titanium molybdenum carbide TiMoC [P3m1, No. 156] / DFT-PBEsol / resistivity–mean free path product in the basal plane 19.19 10⁻¹⁶ Ω m² / ρ_0 × λ (∥ c) 17.64 10⁻¹⁶ Ω m²
VZrC2 [R-3m] / DFT-PBEsol / resistivity–mean free path product in the basal plane 13.06 10⁻¹⁶ Ω m² / ρ_0 × λ (∥ c) 8.752 10⁻¹⁶ Ω m²
alpha-Ti, -0.8% biaxial strain in the (0001) plane / DFT-r2SCAN / resistivity–mean free path product in the basal plane 13.43 10⁻¹⁶ Ω m² / ρ_0 × λ (∥ c) 10.23 10⁻¹⁶ Ω m² / energy relative to the unstrained structure 1.439 meV per atom / average in-plane stress (tensile positive) -1.809 GPa
kotulskite (PdTe) [P6_3/mmc, No. 194], +0.75% biaxial strain in the (0001) plane / DFT-r2SCAN / resistivity–mean free path product in the basal plane 12.79 10⁻¹⁶ Ω m² / ρ_0 × λ (∥ c) 7.238 10⁻¹⁶ Ω m² / energy relative to the unstrained structure 1.182 meV per atom / average in-plane stress (tensile positive) 1.183 GPa
intermetallic IrCuAl2 [P4/mmm, No. 123] / DFT-r2SCAN / resistivity–mean free path product in the basal plane 8.612 10⁻¹⁶ Ω m² / ρ_0 × λ (∥ c) 14.19 10⁻¹⁶ Ω m²
hafnium molybdenum silicide HfMoSi4 [P4/mmm, No. 123] / DFT-PBEsol / resistivity–mean free path product in the basal plane 12.52 10⁻¹⁶ Ω m² / ρ_0 × λ (∥ c) 29.82 10⁻¹⁶ Ω m² / VRH Poisson's ratio 0.196 / polycrystalline longitudinal elastic wave velocity v_l 6.919 km/s / transverse sound velocity v_t of the polycrystalline aggregate 4.256 km/s / Debye temperature from elastic constants 574.2 K
cobalt nickel silicide CoNiSi2 [P4/mmm, No. 123] / DFT-PBEsol / resistivity–mean free path product in the basal plane 8.254 10⁻¹⁶ Ω m² / ρ_0 × λ (∥ c) 10.48 10⁻¹⁶ Ω m²
hcp Ag [P63/mmc] / WC / resistivity–mean free path product in the basal plane 8.086 10⁻¹⁶ Ω m² / ρ_0 × λ (∥ c) 8.764 10⁻¹⁶ Ω m²
palladium copper antimonide Pd2CuSb [P3m1, No. 156] / DFT-PBEsol / resistivity–mean free path product in the basal plane 10.19 10⁻¹⁶ Ω m² / ρ_0 × λ (∥ c) 19.00 10⁻¹⁶ Ω m²
tungsten molybdenum carbide W2MoC3 [P-6m2, No. 187] / DFT-PBEsol / resistivity–mean free path product in the basal plane 19.39 10⁻¹⁶ Ω m² / ρ_0 × λ (∥ c) 25.20 10⁻¹⁶ Ω m² / VRH Poisson's ratio 0.215 / polycrystalline longitudinal elastic wave velocity v_l 7.546 km/s / transverse sound velocity v_t of the polycrystalline aggregate 4.547 km/s / Debye temperature from elastic constants 689.2 K
Li [Im-3m, No. 229], +0.8% biaxial strain in the (001) plane / rev-vdW-DF2 / resistivity–mean free path product in the basal plane 9.436 10⁻¹⁶ Ω m² / ρ_0 × λ (∥ c) 9.384 10⁻¹⁶ Ω m² / energy relative to the unstrained structure -0.112 meV per atom / average in-plane stress (tensile positive) -0.096 GPa
TaMo2 [I4/mmm] / DFT-PBEsol / resistivity–mean free path product in the basal plane 8.268 10⁻¹⁶ Ω m² / ρ_0 × λ (∥ c) 9.622 10⁻¹⁶ Ω m²
ruthenium aluminum silicide Ru2AlSi [P4/mmm, No. 123], 1 + 1 superlattice / optB86b-vdW / resistivity–mean free path product in the basal plane 8.912 10⁻¹⁶ Ω m² / ρ_0 × λ (∥ c) 9.913 10⁻¹⁶ Ω m² / VRH Poisson's ratio 0.282 / polycrystalline longitudinal elastic wave velocity v_l 6.963 km/s / transverse sound velocity v_t of the polycrystalline aggregate 3.834 km/s / Debye temperature from elastic constants 542.6 K
Al [Fm-3m], +2% uniaxial strain along [001] / DFT-PBE / resistivity–mean free path product in the basal plane 5.147 10⁻¹⁶ Ω m² / ρ_0 × λ (∥ c) 4.922 10⁻¹⁶ Ω m² / energy relative to the unstrained structure 1.476 meV per atom / axial stress under uniaxial loading (tensile positive) 1.698 GPa
B2 RuAl [Pm-3m, No. 221], -1.5% biaxial strain in the (111) plane / DFT-r2SCAN / resistivity–mean free path product in the basal plane 5.404 10⁻¹⁶ Ω m² / ρ_0 × λ (∥ c) 5.653 10⁻¹⁶ Ω m² / energy relative to the unstrained structure 8.566 meV per atom / average in-plane stress (tensile positive) -7.030 GPa
Mo, +1.6% biaxial strain in the (001) plane, other dimensions held / PW91 / resistivity–mean free path product in the basal plane 6.316 10⁻¹⁶ Ω m² / ρ_0 × λ (∥ c) 6.250 10⁻¹⁶ Ω m² / energy relative to the unstrained structure 14.52 meV per atom / average in-plane stress (tensile positive) 9.134 GPa
titanium nitride TiN, +1.6% uniaxial strain along [111] / DFT-PBEsol / resistivity–mean free path product in the basal plane 5.884 10⁻¹⁶ Ω m² / ρ_0 × λ (∥ c) 6.256 10⁻¹⁶ Ω m² / energy relative to the unstrained structure 3.045 meV per atom / axial stress under uniaxial loading (tensile positive) 6.651 GPa
white tin (Sn), -2.4% biaxial strain in the (001) plane / DFT-r2SCAN / resistivity–mean free path product in the basal plane 8.383 10⁻¹⁶ Ω m² / ρ_0 × λ (∥ c) 9.188 10⁻¹⁶ Ω m²
AlB2-type YB2 [P6/mmm], at 6 GPa / DFT-PBEsol / resistivity–mean free path product in the basal plane 9.852 10⁻¹⁶ Ω m² / ρ_0 × λ (∥ c) 14.03 10⁻¹⁶ Ω m²
B2 YZn [Pm-3m, No. 221], -1% biaxial strain in the (001) plane / DFT-r2SCAN / resistivity–mean free path product in the basal plane 11.53 10⁻¹⁶ Ω m² / ρ_0 × λ (∥ c) 10.88 10⁻¹⁶ Ω m² / energy relative to the unstrained structure 1.491 meV per atom / average in-plane stress (tensile positive) -1.033 GPa
Pd, +2.25% biaxial strain in the (001) plane / DFT-PBE / resistivity–mean free path product in the basal plane 4.128 10⁻¹⁶ Ω m² / ρ_0 × λ (∥ c) 4.162 10⁻¹⁶ Ω m²
alpha-Ca, -1% biaxial strain in the (111) plane / DFT-r2SCAN / resistivity–mean free path product in the basal plane 12.75 10⁻¹⁶ Ω m² / ρ_0 × λ (∥ c) 13.54 10⁻¹⁶ Ω m² / energy relative to the unstrained structure 1.224 meV per atom / average in-plane stress (tensile positive) -0.456 GPa
strontium silicide SrSi2 [P6/mmm, No. 191], on the lattice of SrGa2 / DFT-r2SCAN / resistivity–mean free path product in the basal plane 9.193 10⁻¹⁶ Ω m² / ρ_0 × λ (∥ c) 35.71 10⁻¹⁶ Ω m²
hexagonal close-packed Y / DFT-PBEsol / resistivity–mean free path product in the basal plane 14.00 10⁻¹⁶ Ω m² / ρ_0 × λ (∥ c) 6.173 10⁻¹⁶ Ω m² / VRH Poisson's ratio 0.240 / polycrystalline longitudinal elastic wave velocity v_l 4.076 km/s / transverse sound velocity v_t of the polycrystalline aggregate 2.385 km/s / Debye temperature from elastic constants 249.6 K [lab value: Poisson's ratio 0.243 (α), longitudinal speed of sound 4280 m/s (α), transverse speed of sound 2420 m/s, or 2.42 km/s (α), Debye temperature 219 K (hcp, 298 K, diffraction, X-ray Debye-Waller factors)]